DFT results

r²SCAN gives CaNi2Si2 [P4/nmm] a ρ of 4.75 g cm⁻³, an energy relative to competing phases of 20 meV/atom, a cohesive energy of 4.78 eV/atom and a Fermi-level density of states of 0.49 per eV per atom.

PBE gives Pt13Sn3 [Im-3m] a ρ of 18.24 g cm⁻³, an energy relative to competing phases of 33 meV/atom, a cohesive energy of 5.34 eV/atom and a Fermi-level density of states of 1.07 per eV per atom.